low-density non-crystalline InGaZnO4 (mass density 5.24 g/cm³), Ga atom (bonded to 4 O; 3.07 Å from the defect) at interstitial H (charge -1; as a hydroxyl; nearest metals In at 2.6 Å, In at 2.6 Å, Ga at 2.7 Å, Ga at 2.8 Å and In at 2.8 Å); DFT (r2SCAN) (remark: not checked against measurements; a learned potential made the glass; metals trap two of the electrons, and in HSE06 such forms are almost never as stable as charge +1; without the cell's charged background, about 0.2 eV higher per unit of positive charge; with the core hole its sign may differ); initial-state chemical shift of the Ga 1s binding energy from its mean in the defect-free film -0.14 eV; Ga 1s BE shift (initial state only, same atom, defective minus pristine) -0.30 eV
α-Al2O3 (R-3c), interstitial H next to interstitial O, charge -1, C1 symmetry, local vibrational mode: the 2nd highest of 5, a bend or wag of H across its bond to O; HSE06 at r2SCAN's lattice; ω_harm (80-site cell, 1 k-point) 1293 cm^-1
zinc blende SiGe (F-43m, no. 216), fluorine interstitial, an ordered alloy, charge 0, spin 1/2, about Cs symmetry, nucleus: Ge with 1 F at 2.20 Å and 3 Si at 2.36 Å, with the most spin; hybrid DFT (HSE06) (remark: this charge is never the stable one); Voronoi spin population of the atom 0.312 electrons; s-orbital spin population in the atom's PAW sphere 0.024 electrons; spin-up minus spin-down p occupation in the atom's PAW sphere 0.141 electrons; d-orbital spin population in the atom's PAW sphere 0.006 electrons
dissociation of an adsorbed C6 chain into CCCC* and C2* on the Al/Co-terminated CoAl(110) surface, chain-C6: a chain of bare carbon atoms; harmonic transition-state theory on optB88-vdW//rev-vdW-DF2 (remark: the same calculation in rev-vdW-DF2 missed its lab check on barriers; the barrier may be too low, as DFT didn't follow the whole path); log10 k_fwd (s⁻¹) at 200 °C -4.1; log10 k_fwd (s⁻¹) at 300 °C -1.4; log10 k_fwd (s⁻¹) at 400 °C 0.5
amorphous SiO2 with 4.1×10¹⁴ OH/cm², reaction PH3 → PH2* + H* (with the H going to the surface's O, opening one of the surface's Si-O bonds), surface cell area 1.45 nm², p = 10 Pa; transition-state theory on ωB97M-V//r2SCAN+rVV10 (remark: r2SCAN+rVV10 missed its lab check on sticking probabilities; one patch of a glass that a learned potential made; the slab has a lower form); Arrhenius E_a of the reaction from the adsorbed state at 250 °C 2.49 eV; log10 k_fwd (k_fwd in s⁻¹, adsorbed reactant) at 250 °C -12.1; log10 of the rate constant of the reverse reaction in s⁻¹ at 250 °C 0.2; log10 of the site-normalised forward rate (s⁻¹) at 250 °C, reverse step neglected -19.0
post-reaction complex of the gas-phase protolysis Ni(CH2CHCH2)2 + CH3OH → Ni(CH2CHCH2)(CH3O) + CH3CHCH2, multiplicity: singlet; ωB97M-V//ωB97X-D3(BJ) (remark: not checked against measurements); enthalpy relative to the separated reactants at 298 K -13.7 kJ/mol
B2 nickel monoaluminide (Pm-3m, no. 221), iridium substitutional on aluminum; RPBE (remark: not checked against measurements); isotropic elastic dipole (positive for lattice expansion) 1.7 eV
clean (101)-oriented anatase-type TiO2 surface, Cl atom (bonded to Mo, and to Ti of the surface) of intact adsorbed MoO2Cl2, adsorbed at an areal density of 0.86/nm²; PBEsol ΔSCF on r2SCAN+rVV10 geometries (remark: not checked against measurements; partly dissociated, with a bond stretched by over 18%); Cl 2p3/2 binding energy shift relative to Cl bonded to Mo in gas-phase MoO2Cl2 -2.86 eV
gaseous MoCl5(SMe), name: pentachloro(methanethiolato)molybdenum; PBE0-D3(BJ)//ωB97X-D3(BJ) (remark: not checked against measurements); VIE 8.84 eV; IP_ad (cation rearranges during geometry optimization) 7.79 eV; electron affinity (vertical) 3.28 eV; adiabatic electron affinity (AEA) 4.37 eV; E(neutral) − E(anion) at the anion's equilibrium geometry 4.53 eV
Σ29 (520)[001] symmetric tilt grain boundary in diamond-cubic C; hybrid DFT (HSE06) (remark: not checked against measurements); W_sep (work of separation) 8.61 J m⁻²
Sc adatom on a free-standing 1T-ZrS2 monolayer containing a single top-layer S vacancy; r2SCAN+rVV10 (remark: this method missed its lab check; may not be converged); transition-state energy for penetration relative to the free atom -2.78 eV; energy of the penetration transition state referenced to bulk Sc 1.41 eV; transition-state energy for passing through the sheet, relative to an adatom on the pristine sheet 2.05 eV
N dangling bond (backed by three Ga) with added H near the interface of Al2SiO5 on GaN(0001), 1.3 Å deep in GaN, interface 2, N-face (000-1) GaN/Al2SiO5; hybrid DFT (HSE06) (remark: one site in one model; a lower structure may be missing; not checked against measurements); E_b(H) at constant q = 0 (vs. free H atom, E_b > 0 means bound) 4.85 eV; binding energy (BE) relative to gas-phase atomic H (E_F − E_VBM = 0 in GaN, positive means bound) 4.85 eV; binding energy with respect to free atomic hydrogen for a mid-gap Fermi level in GaN (positive means favourable) 4.59 eV; energy gain on capture of a neutral H atom from vacuum (Fermi level at the GaN conduction-band minimum, positive if exothermic) 2.99 eV
GaAs (gallium monoarsenide), silver interstitial; DFT (r2SCAN); Bader charge on Ag for defect charge state q = +1 0.19 e
PtSbS (P213), r2SCAN structure; DFT-PBEsol; average carrier speed at the Fermi level 3.83 ×10⁵ m/s
gas-phase bond fission of SbHF2 yielding SbHF + F; ωB97M-V//ωB97X-D3(BJ) (remark: not checked against measurements); BDE at 0 K 4.61 eV
AlN (aluminium nitride), potassium substitutional on aluminum, defect charge of -2; DFT (r2SCAN); on-site force constant of K along the softest direction 11.5 eV/Å²; middle eigenvalue of the on-site force-constant matrix of K 11.5 eV/Å²; on-site force constant of K along the stiffest direction 12.1 eV/Å²
InEt3 adsorbed on hydroxylated β-Ga2O3(010), with 5.8 terminal OH and 5.8 bridging OH per nm², associative (non-dissociative) adsorption at 0.73 nm⁻²; rev-vdW-DF2//r2SCAN+rVV10 (remark: not checked against measurements); E_slab+ads − E_slab − E_ads,free -1.06 eV
Lu-doped layered hexagonal Al0.75Sc0.25N (12.5% of cation sites, layers held flat), fully relaxed Al30Sc12Lu6N48 supercell, one special quasi-random structure; HSE06 on r2SCAN+rVV10 geometries (remark: not checked against measurements); energy relative to the wurtzite-type (B4) structure 96.8 meV per formula unit
reaction 16/3 Al3Sc(s) + Sc(Me-amd)3(g) → 4 Al4C3(s) + 1/3 ScH2(s) + 6 ScN(s) + 79/6 H2(g), Me-amd: N,N'-dimethylacetamidinate; r2SCAN+rVV10//rev-vdW-DF2 (remark: this method missed its lab check, putting depositions too far uphill); ΔE_el for the reaction -15.40 eV; Gibbs reaction energy at 200 °C, all gases at 1 bar each -24.06 eV; Gibbs reaction energy at 300 °C, all gases at 1 bar each -25.18 eV; Gibbs reaction energy at 400 °C, all gases at 1 bar each -26.34 eV
hydroxylated bixbyite In2O3(111), with 3.4 bridging OH per nm², reaction O-H* + HfCl4 → O-HfCl3* + HCl (first ligand exchange), 1.78 nm² cell; HSE06-D3(BJ)//r2SCAN+rVV10 (remark: not checked against measurements); adsorption energy before reaction (negative if bound) -2.94 eV; reaction energy from separated reactants to separated products, best site found -1.50 eV
amorphous In-Zn oxide (In:Zn = 1:3), O atom (bonded to 4 Zn; 2.91 Å from the defect) at interstitial H (charge -1; as a hydroxyl; nearest metals Zn at 2.2 Å, Zn at 2.3 Å, Zn at 2.4 Å, Zn at 2.6 Å and In at 2.8 Å); LAK on r2SCAN geometries (remark: such values missed their lab check; a learned potential made the glass; it may ionize in a larger cell; metals trap two of the electrons, and in HSE06 such forms are almost never as stable as charge +1); ¹⁷O quadrupole coupling C_Q (eQV_zz/h) -2.47 MHz
substitutional Cl at the O site in a-InGaZnO with In:Ga:Zn = 2:1:2, host O site with Ga/Zn/Zn/In neighbours originally at 1.94/1.98/1.99/2.22 Å, E_F at CB minimum, w.r.t. ½Cl2 and ½O2; HSE06 (relaxed in HSE06) (remark: a learned potential made the glass; not checked against measurements; one site in one model; includes a lasting rearrangement of the glass); formation energy in charge state -1 3.69 eV
the gas-phase ion-pair formation e⁻ + GeHFCl2 → GeHFCl⁺ + Cl⁻ + e⁻; ωB97M-V//ωB97X-D3(BJ) (remark: not checked against measurements); E_th (thermochemical, 0 K) 8.93 eV
clean monoclinic HfO2(001) substrate after O2 adsorption, associative (non-dissociative) adsorption at 0.95 nm⁻²; r2SCAN+rVV10 (remark: the surface is metastable, as it has a lower form); Bader net charge on the adsorbed molecule or its fragments -0.75 e; shift in the local vacuum level above the surface upon adsorption 0.19 eV; adsorbate magnetic moment, Hirshfeld spin analysis, magnitude 0.00 μ_B
WC (tungsten monocarbide) (P-6m2, no. 187), WC structure, sheared on the (10-10) plane in the [-12-10] direction, all other stresses zero; RPBE; τ_true at shear strain γ = 1.4% 3.19 GPa; τ_true at shear strain γ = 3.5% 8.01 GPa; τ_true at shear strain γ = 7% 15.6 GPa; τ_true at shear strain γ = 10.5% 23.0 GPa; τ_true at shear strain γ = 14% 29.4 GPa; τ_true at shear strain γ = 17.5% 34.3 GPa
germanium (100)-(2×1) surface with one OH group and one hydrogen atom per dimer and the groups lined up on one side of the row, band of the skeletal bend at Ge bonded to three Ge and O (mixed with the Hf-O stretch of OH bonded to Ge and Hf; antisymmetric Hf-Cl stretch of Cl bonded to Hf; one mode per cell) at the reacting site after the step O-H* + HfCl4 → O-HfCl3* + HCl, 1.3 nm² supercell; r2SCAN+rVV10 (remark: the product may have lower forms); contribution of the assigned motion to the band 33 %
monoclinic (P21/c) ZrO2 with La on 6.25% of the cation sites and Ta on 6.25% of the cation sites, stress-free, one quasi-random Zr28La2Ta2O64 cell; r2SCAN+rVV10; effective coordination number (ECN) of O 3.3; average bond distance of O to its bonded neighbors 2.143 angstrom
the aqueous cleavage of the Si-N bond of Si(NHSiH3)(OH)2-NHSiH3 (a cluster model of silicon nitride) by HF2⁻, 3 further explicit waters, etchant at 1 mol/L, associative path; ωB97M-V/SMD//B3LYP-D4 (remark: this method missed its lab check); relative Gibbs energy of the pre-reactive complex (25 °C, separated reactants as zero) 10.4 kJ/mol; relative Gibbs energy of TS1 (Si-F formation, 25 °C, separated reactants taken as zero) 54.4 kJ/mol; Gibbs free energy of the intermediate (adduct) relative to the separated reactants at 25 °C 1.9 kJ/mol; G_rel(TS2) at 25 °C (Si–N bond rupture, isolated reactants = 0) 5.4 kJ/mol; Gibbs free energy change from the separated reactants to the product complex at 25 °C -11.5 kJ/mol
non-crystalline In–Ga–Zn oxide with [In]:[Ga]:[Zn] = 1:1:2, O atom (bonded to 1 In, 1 Ga and 1 Zn; 2.73 Å from the defect) at interstitial H (charge -1; as H on metal; nearest metals Ga at 1.6 Å, Ga at 2.4 Å, In at 2.4 Å, Zn at 2.5 Å and Zn at 3.2 Å); DFT (r2SCAN) (remark: not checked against measurements; a learned potential made the glass; usually not the lowest form at this charge; without the cell's charged background, about 0.2 eV higher per unit of positive charge; with the core hole its sign may differ); initial-state chemical shift of the O 1s binding energy from its mean in the defect-free film -0.56 eV; O 1s BE shift (initial state only, same atom, defective minus pristine) 0.14 eV
gaseous MnF3, name: manganese trifluoride; CCSD(T)//ωB97X-D3(BJ) (remark: not checked against measurements; a large triples correction; spin-contaminated); VIE 12.67 eV
two-atom system of uncharged Mn and La in free space, zero of energy at infinitely separated atoms, lowest electronic state obtained; scalar-relativistic PBE0 (remark: not checked against measurements); interaction energy ΔE_int at 0.7 Å 647.4 eV; interaction energy ΔE_int at 0.8 Å 387.9 eV; interaction energy ΔE_int at 0.9 Å 230.4 eV; interaction energy ΔE_int at 1 Å 137.6 eV; interaction energy ΔE_int at 1.1 Å 83.21 eV; interaction energy ΔE_int at 1.2 Å 50.51 eV
GaN (gallium mononitride), hafnium substitutional on gallium, defect charge of +1; DFT (r2SCAN); off-centre shift of hafnium relative to the lattice site 0.04 angstrom